Simulation summary

At the RPBE//rev-vdW-DF2 level, the reaction Ni(EtCp)2* + O* → Ni(EtCp)* + cyclo[C(CH2CH3)(O)CHCHCHCH]* on Ni(111) (remark: the path may rise further; only an estimate, as no saddle converged) shows a reaction barrier referenced to the separately adsorbed reactants of 0.95 eV.